First-principles data

| Crystal | System | Method | Shortest non-bonded adsorbate Ga to surface F distance [Å] |
|---|---|---|---|
| GaEt3 adsorbed on fluorinated α-Al2O3(0001), with 15.3 bridging F per nm² | molecular adsorbate, areal density 0.73 nm⁻² | r2SCAN+rVV10 | 3.34 |